pristine tungsten (100) surface, one impact of a neutral 25 eV He atom, normal incidence, impact parameter 0.55 Å to a topmost W and 1.49 Å to a second W 1.5 Å below the top, T = 0 K | PBEsol molecular dynamics (remark: not checked against measurements; the slab relaxed to another structure in this functional; one trajectory, not a mean) | greatest depth of the He (below the host's highest atom, negative above it): 0.52 Å | greatest recoil energy of any of the slab's atoms: 1.42 eV